Computed values

Crystal	Symmetry	Theory	Energy of mixing from In2PSb and Ga2PSb in the R3m structure [meV/atom]
InGa3P2Sb2	Cm	MACE-MPA-0 (machine-learned potential)	-1.170